{"compound": "SbICl6", "space_group": "P-1, no. 2", "method": "HSE06", "computed direct band gap [eV]": 2.27, "computed band gap with SOC [eV]": 2.05, "computed min. direct gap (incl. SOC) [eV]": 2.14}
{"compound": "RbLu(SeO4)2", "space_group": "C2/m, no. 12", "method": "HSE06", "computed direct band gap [eV]": 6.10, "computed band gap with SOC [eV]": 5.99}
{"compound": "K6SbO5Br", "space_group": "F-43m", "method": "HSE06", "computed direct band gap [eV]": 2.55, "computed band gap with SOC [eV]": 2.52, "computed min. direct gap (incl. SOC) [eV]": 2.54}
{"compound": "C15H12Cl2N2", "space_group": "P-1", "method": "r2SCAN+rVV10", "computed direct band gap [eV]": 3.17}